Calculated properties

free-standing defect-free graphene with one Ir adatom, at 2% biaxial tensile strain by r2SCAN+rVV10 (remark: not checked against measurements) → barrier to pass through the sheet from where it lands 6.82 eV
one Al atom on a free-standing octahedral (1T) HfS<sub>2</sub> monolayer missing one S atom from the upper face and a nearest S atom from the lower face by HSE06+rVV10 on r2SCAN+rVV10 geometries (remark: not checked against measurements) → barrier to pass through the sheet from where it lands 0.73 eV
one Ta atom on free-standing monolayer 1T-PtS2 with one S vacancy in the upper face by r2SCAN+rVV10 (remark: not checked against measurements; may not be converged; a trap on the path costs more to leave; from below, a trap on the path costs more to leave; assumes that the spin changes freely) → barrier to pass through the sheet from where it lands (from above) 3.66 eV, barrier to pass through the sheet from where it lands (from below) 0.08 eV
one Sb atom on free-standing pristine monolayer InSe by HSE06+rVV10 on r2SCAN+rVV10 geometries (remark: not checked against measurements; assumes that the spin changes freely) → barrier to pass through the sheet from where it lands 1.01 eV
one Cu atom on free-standing pristine monolayer 1H-MoS<sub>2</sub>, at 6% biaxial tension by RPBE on r2SCAN+rVV10 geometries (remark: not checked against measurements) → barrier to pass through the sheet from where it lands 2.38 eV
one bromine atom on free-standing single-layer hexagonal BN containing a single nitrogen vacancy, the relaxed defect's two sides differ, and one is called the upper by r2SCAN+rVV10 (remark: r2SCAN+rVV10 missed the one such barrier measured; the atom probably desorbs more easily than it passes; assumes that the spin changes freely) → barrier to pass through the sheet from where it lands (from above) 6.54 eV, barrier to pass through the sheet from where it lands (from below) 6.54 eV
lone scandium atom on a free-standing one-layer 1T-PtSe<sub>2</sub> membrane with one missing Se atom in the top face by RPBE on r2SCAN+rVV10 geometries (remark: not checked against measurements; from below, a trap on the path costs more to leave; leaving the opening costs more) → barrier to pass through the sheet from where it lands (from above) 1.09 eV, barrier to pass through the sheet from where it lands (from below) 0.18 eV
one Ir atom on a perfect InSe monolayer without a substrate by HSE06+rVV10 on r2SCAN+rVV10 geometries (remark: not checked against measurements; a trap on the path costs more to leave) → barrier to pass through the sheet from where it lands 0.72 eV
isolated Ag atom on substrate-free 1H-WSe<sub>2</sub> single layer with a same-side Se vacancy pair on nearest-neighbour sites of the upper face by r2SCAN+rVV10 (remark: not checked against measurements) → barrier to pass through the sheet from where it lands (from above) 4.36 eV, barrier to pass through the sheet from where it lands (from below) 2.65 eV
one Br atom on free-standing graphene with a six-atom hole (one ring) whose 6 rim atoms are replaced by O by rev-vdW-DF2 on r2SCAN+rVV10 geometries (remark: r2SCAN+rVV10 missed the one such barrier measured; the atom probably desorbs more easily than it passes; partly strain, at r2SCAN+rVV10's lattice constant) → barrier to pass through the sheet from where it lands 1.40 eV
single Y atom on freestanding monolayer h-BN with a tetravacancy (one N and its three nearest neighbours missing) by rev-vdW-DF2 on r2SCAN+rVV10 geometries (remark: not checked against measurements; leaving the opening costs more) → barrier to pass through the sheet from where it lands 0.00 eV
one Cu atom on a perfect GaS monolayer without a substrate by rev-vdW-DF2 on r2SCAN+rVV10 geometries (remark: not checked against measurements; may not be converged) → barrier to pass through the sheet from where it lands 0.61 eV, barrier to pass through the sheet from its deepest site 0.77 eV
one Pt atom on a free-standing octahedral (1T) ZrS<sub>2</sub> monolayer missing one S atom from the upper face and a nearest S atom from the lower face by HSE06+rVV10 on r2SCAN+rVV10 geometries (remark: not checked against measurements; the empty opening is metastable; assumes that the spin changes freely; leaving the opening costs more) → barrier to pass through the sheet from where it lands 1.06 eV
single In atom on freestanding pristine monolayer 1T-SnS<sub>2</sub> by RPBE on r2SCAN+rVV10 geometries (remark: not checked against measurements; may not be converged) → barrier to pass through the sheet from where it lands 3.19 eV, barrier to pass through the sheet from its deepest site 3.15 eV
one Ga atom on a perfect GaS monolayer without a substrate by rev-vdW-DF2 on r2SCAN+rVV10 geometries (remark: not checked against measurements) → barrier to pass through the sheet from where it lands 2.05 eV
Na adatom on free-standing graphene with a divacancy by HSE06+rVV10 on r2SCAN+rVV10 geometries (remark: not checked against measurements) → barrier to pass through the sheet from where it lands 4.24 eV
one Ag atom on free-standing monolayer 1T-HfS2 with two S vacancies, one in each face and as close as they can be by HSE06+rVV10 on r2SCAN+rVV10 geometries (remark: not checked against measurements) → barrier to pass through the sheet from where it lands 1.63 eV
one Cs atom on a free-standing 1H-WSe<sub>2</sub> monolayer with a top-bottom Se vacancy pair at the closest possible separation by r2SCAN+rVV10 (remark: not checked against measurements) → barrier to pass through the sheet from where it lands 6.36 eV
single Co adatom on suspended graphene with a Stone–Wales (55-77) defect by r2SCAN+rVV10 (remark: not checked against measurements) → barrier to pass through the sheet from where it lands 2.48 eV
one Bi adatom on unsupported graphene with a double vacancy whose 4 dangling bonds are each capped by one H by RPBE on r2SCAN+rVV10 geometries (remark: not checked against measurements) → barrier to pass through the sheet from where it lands 3.68 eV
one Hf atom on suspended single-layer 1H-WS<sub>2</sub> with one O substituting for S on the upper side by rev-vdW-DF2 on r2SCAN+rVV10 geometries (remark: not checked against measurements) → barrier to pass through the sheet from where it lands (from above) 3.83 eV, barrier to pass through the sheet from where it lands (from below) 2.32 eV
Cr adatom on free-standing 1H-MoSe<sub>2</sub> monolayer with a MoSe_3 vacancy cut from the upper face, one Mo removed with three of its Se neighbours by RPBE on r2SCAN+rVV10 geometries (remark: not checked against measurements; leaving the opening costs more) → barrier to pass through the sheet from where it lands (from above) 1.16 eV, barrier to pass through the sheet from where it lands (from below) 1.16 eV
single V atom on freestanding pristine monolayer 1T-HfS<sub>2</sub> by HSE06+rVV10 on r2SCAN+rVV10 geometries (remark: not checked against measurements; the saddle is unconfirmed; an electronic state is unsure; assumes that the spin changes freely) → barrier to pass through the sheet from where it lands 3.01 eV
one Pt atom on free-standing monolayer 1H-NbS2 with two S vacancies, one in each face and as close as they can be by rev-vdW-DF2 (remark: not checked against measurements; leaving the opening costs more) → barrier to pass through the sheet from where it lands 1.18 eV
single Ti atom on Se-deficient freestanding monolayer InSe, one Se atom removed from the top surface by RPBE on r2SCAN+rVV10 geometries (remark: not checked against measurements; from below, a trap on the path costs more to leave; leaving the opening costs more) → barrier to pass through the sheet from where it lands (from above) 0.70 eV, barrier to pass through the sheet from where it lands (from below) 0.79 eV
one Pt atom on suspended graphene with a C mono-vacancy under 6% tensile biaxial strain by RPBE on r2SCAN+rVV10 geometries (remark: not checked against measurements; leaving the opening costs more) → barrier to pass through the sheet from where it lands 1.13 eV
one Cr atom on free-standing monolayer 1H-MoS2 with two neighbouring empty S columns by rev-vdW-DF2 on r2SCAN+rVV10 geometries (remark: not checked against measurements; assumes that the spin changes freely) → barrier to pass through the sheet from where it lands 1.48 eV
one Mo adatom on a free-standing one-layer h-BN sheet with a single B vacancy whose 3 rim atoms are O in place of the host atoms by HSE06+rVV10 on r2SCAN+rVV10 geometries (remark: not checked against measurements; assumes that the spin changes freely) → barrier to pass through the sheet from where it lands 3.38 eV
single O atom on pristine freestanding graphene by RPBE-D3(0) on r2SCAN+rVV10 geometries (remark: r2SCAN+rVV10 missed the one such barrier measured; bonds of the sheet break open; the atom probably desorbs more easily than it passes; partly strain, at r2SCAN+rVV10's lattice constant) → barrier to pass through the sheet from where it lands 5.23 eV
one Ni atom on a free-standing graphene membrane from which one C atom has been removed by rev-vdW-DF2 on r2SCAN+rVV10 geometries (remark: not checked against measurements; leaving the opening costs more) → barrier to pass through the sheet from where it lands 1.93 eV
isolated Cu atom on substrate-free 1H-WSe<sub>2</sub> single layer with a same-side Se vacancy pair on nearest-neighbour sites of the upper face by RPBE on r2SCAN+rVV10 geometries (remark: not checked against measurements) → barrier to pass through the sheet from where it lands (from above) 3.15 eV, barrier to pass through the sheet from where it lands (from below) 1.55 eV
one Li atom on free-standing pristine monolayer 1T-ZrS2 by HSE06+rVV10 on r2SCAN+rVV10 geometries (remark: not checked against measurements; may not be converged) → barrier to pass through the sheet from where it lands 3.63 eV